{"compound": "Cr1 Mn1 Ru1 Sb1", "space_group": "F-43m", "system": "(110) face, 8.6 Å film", "method": "PBEsol", "remark": "doubtful", "average distance from each atom to its closest neighbor [Å]": 2.568, "film thickness (nucleus to nucleus) [Å]": 7.231, "shortest interatomic contact [Å]": 2.482}
{"compound": "Ge2 Lu2 Mg1", "space_group": "P4/mbm", "system": "(100) face, 14.1 Å film", "method": "r2SCAN", "average distance from each atom to its closest neighbor [Å]": 2.718, "film thickness (nucleus to nucleus) [Å]": 12.95, "shortest interatomic contact [Å]": 2.515}
{"compound": "Ca4 Ir1", "space_group": "I41/amd", "system": "(001) face, 6.1 Å film", "method": "r2SCAN", "average distance from each atom to its closest neighbor [Å]": 2.743, "film thickness (nucleus to nucleus) [Å]": 4.859, "shortest interatomic contact [Å]": 2.650}
{"compound": "Au4 In2 Sb1", "space_group": "R-3m", "system": "(10-11) face, 12.5 Å film", "method": "r2SCAN", "average distance from each atom to its closest neighbor [Å]": 2.745, "film thickness (nucleus to nucleus) [Å]": 12.22, "shortest interatomic contact [Å]": 2.684}
{"compound": "Co2 Ni1 Te6", "space_group": "P-31m", "system": "2D sheet, 1 layer", "method": "r²SCAN+rVV10", "average distance from each atom to its closest neighbor [Å]": 2.539, "separation of the outermost nuclei along the surface normal [Å]": 2.885, "unit-cell parameter a [Å]": 6.280}
{"compound": "Ga1 Sr1 Zn1", "space_group": "P63/mmc", "system": "(11-20) face, 6.8 Å film", "method": "r2SCAN", "average distance from each atom to its closest neighbor [Å]": 2.777, "film thickness (nucleus to nucleus) [Å]": 4.411, "shortest interatomic contact [Å]": 2.494}
{"compound": "Al1 K1 S2", "space_group": "C2/c", "system": "(001) face, 5.1 Å film", "method": "HSE06", "average distance from each atom to its closest neighbor [Å]": 2.547, "film thickness (nucleus to nucleus) [Å]": 2.760, "shortest interatomic contact [Å]": 2.320}
{"compound": "Be1 Hg1 S4 Zn2", "space_group": "R3m", "system": "(11-20) face, 9.4 Å film", "method": "HSE06", "average distance from each atom to its closest neighbor [Å]": 2.242, "film thickness (nucleus to nucleus) [Å]": 8.675, "shortest interatomic contact [Å]": 2.012}
{"compound": "Cr1 V1", "space_group": "Imma", "system": "(110) face, 5.8 Å film", "method": "r2SCAN", "average distance from each atom to its closest neighbor [Å]": 2.361, "film thickness (nucleus to nucleus) [Å]": 4.487, "shortest interatomic contact [Å]": 2.329}
{"compound": "ordered Ta0.625Nb0.375", "space_group": "P4/mmm", "system": "(110) face, 9.3 Å film", "method": "r2SCAN", "average distance from each atom to its closest neighbor [Å]": 2.750, "film thickness (nucleus to nucleus) [Å]": 6.909, "shortest interatomic contact [Å]": 2.717}
{"compound": "F6 Ta1 Tl1", "space_group": "Fm-3m", "system": "(001) face, 9.4 Å film", "method": "HSE06", "average distance from each atom to its closest neighbor [Å]": 1.996, "film thickness (nucleus to nucleus) [Å]": 8.301, "shortest interatomic contact [Å]": 1.871}
{"compound": "C1 Hf3 N2 Nb1", "space_group": "Imm2", "system": "(010) face, 6.8 Å film", "method": "r2SCAN", "average distance from each atom to its closest neighbor [Å]": 2.172, "film thickness (nucleus to nucleus) [Å]": 4.877, "shortest interatomic contact [Å]": 2.044}
{"compound": "In2 O7 V2", "space_group": "C2/m", "system": "(110) face, 5.1 Å film", "method": "PBEsol", "average distance from each atom to its closest neighbor [Å]": 1.803, "film thickness (nucleus to nucleus) [Å]": 4.428, "shortest interatomic contact [Å]": 1.687}
{"compound": "MgTi2Ga2", "space_group": "P4/mbm", "system": "(100) surface, 10.4 Å film", "method": "r2SCAN", "average distance from each atom to its closest neighbor [Å]": 2.618, "film thickness (nucleus to nucleus) [Å]": 9.020, "shortest interatomic contact [Å]": 2.483}
{"compound": "Ag1 Sn1", "space_group": "I4/m", "system": "(100) face, 5.3 Å film", "method": "r2SCAN", "average distance from each atom to its closest neighbor [Å]": 2.897, "film thickness (nucleus to nucleus) [Å]": 3.315, "shortest interatomic contact [Å]": 2.874}
{"compound": "ordered K0.5Li0.5CuBr2", "space_group": "I222", "system": "(001) face, 4.2 Å film", "method": "HSE06", "average distance from each atom to its closest neighbor [Å]": 2.458, "film thickness (nucleus to nucleus) [Å]": 2.721, "shortest interatomic contact [Å]": 2.281}
{"compound": "PbS2", "system": "(010) film, about 10 Å thick, with Ge for the outermost Pb", "method": "PBEsol", "average distance from each atom to its closest neighbor [Å]": 2.267, "separation of the outermost nuclei along the surface normal [Å]": 6.627, "minimum distance d_min from a substitution site to any atom in the rest of the slab [Å]": 2.458}
{"compound": "Ag1 Ca2", "space_group": "P-62m", "system": "(10-10) face, 21.2 Å film", "method": "r2SCAN", "average distance from each atom to its closest neighbor [Å]": 3.131, "film thickness (nucleus to nucleus) [Å]": 19.84, "shortest interatomic contact [Å]": 2.933}
{"compound": "Au4 Ca3 Ge2", "space_group": "C2/m", "system": "(001) face, 15.9 Å film", "method": "r2SCAN", "average distance from each atom to its closest neighbor [Å]": 2.699, "film thickness (nucleus to nucleus) [Å]": 13.53, "shortest interatomic contact [Å]": 2.454}
{"compound": "AgAlSe2", "space_group": "P3m1", "system": "(11-20) surface, 3.7 Å film", "method": "HSE06", "average distance from each atom to its closest neighbor [Å]": 2.457, "film thickness (nucleus to nucleus) [Å]": 2.445, "shortest interatomic contact [Å]": 2.430}
{"compound": "Ga4 Pt2 Y3", "space_group": "C2/m", "system": "(001) face, 15.4 Å film", "method": "r2SCAN", "average distance from each atom to its closest neighbor [Å]": 2.690, "film thickness (nucleus to nucleus) [Å]": 13.99, "shortest interatomic contact [Å]": 2.516}
{"compound": "Hf2 Ir3 Mg1", "space_group": "P4/mmm", "system": "(101) face, 6.0 Å film", "method": "r2SCAN", "average distance from each atom to its closest neighbor [Å]": 2.593, "film thickness (nucleus to nucleus) [Å]": 4.919, "shortest interatomic contact [Å]": 2.555}
{"compound": "O3 Ti1 V1", "space_group": "P21/m", "system": "(010) face, 10.1 Å film", "method": "r2SCAN", "remark": "doubtful", "average distance from each atom to its closest neighbor [Å]": 1.910, "film thickness (nucleus to nucleus) [Å]": 9.455, "shortest interatomic contact [Å]": 1.822}
{"compound": "Bi1 In1 Sn1", "space_group": "P3m1", "system": "(11-20) face, 6.8 Å film", "method": "r2SCAN", "average distance from each atom to its closest neighbor [Å]": 3.086, "film thickness (nucleus to nucleus) [Å]": 5.261, "shortest interatomic contact [Å]": 2.993}
{"compound": "As1 Ni2 Sn1", "space_group": "Pmmn", "system": "(001) face, 19.5 Å film", "method": "r2SCAN", "average distance from each atom to its closest neighbor [Å]": 2.423, "film thickness (nucleus to nucleus) [Å]": 18.33, "shortest interatomic contact [Å]": 2.311}
{"compound": "C5 Nb2 Ta4", "space_group": "C2/m", "system": "(110) face, 9.0 Å film", "method": "r2SCAN", "average distance from each atom to its closest neighbor [Å]": 2.091, "film thickness (nucleus to nucleus) [Å]": 7.915, "shortest interatomic contact [Å]": 2.012}
{"compound": "Cu1 Te2 Ti6", "system": "(10-10)-oriented film, about 12 Å thick (on the ordered crystal's own axes), with Hf for the outermost Ti", "method": "PBEsol", "average distance from each atom to its closest neighbor [Å]": 2.621, "separation of the outermost nuclei along the surface normal [Å]": 10.66, "minimum distance d_min from a substitution site to any atom in the rest of the slab [Å]": 2.712}
{"compound": "3R-WS2", "space_group": "R3m", "system": "2D sheet, 2 layers", "method": "r²SCAN+D3(BJ)", "average distance from each atom to its closest neighbor [Å]": 2.406, "separation of the outermost nuclei along the surface normal [Å]": 9.340, "avg. interlayer spacing [Å]": 6.217}
{"compound": "Hf6 Zn7", "space_group": "R-3m", "system": "(10-11) face, 13.3 Å film", "method": "r2SCAN", "average distance from each atom to its closest neighbor [Å]": 2.701, "film thickness (nucleus to nucleus) [Å]": 12.57, "shortest interatomic contact [Å]": 2.542}
{"compound": "Pd13 Sn2", "space_group": "P-1", "system": "(100) face, 9.0 Å film", "method": "r2SCAN", "average distance from each atom to its closest neighbor [Å]": 2.697, "film thickness (nucleus to nucleus) [Å]": 7.915, "shortest interatomic contact [Å]": 2.612}
{"compound": "Al4 Ir3 Pt1", "space_group": "P4/mmm", "system": "(110) face, 8.2 Å film", "method": "r2SCAN", "average distance from each atom to its closest neighbor [Å]": 2.570, "film thickness (nucleus to nucleus) [Å]": 6.428, "shortest interatomic contact [Å]": 2.529}
{"compound": "Ni3GeSi", "system": "(11-20) film, about 8 Å thick (on the ordered crystal's own axes), with Pd for the outermost Ge", "method": "PBEsol", "average distance from each atom to its closest neighbor [Å]": 2.322, "separation of the outermost nuclei along the surface normal [Å]": 6.143, "minimum distance d_min from a substitution site to any atom in the rest of the slab [Å]": 2.454}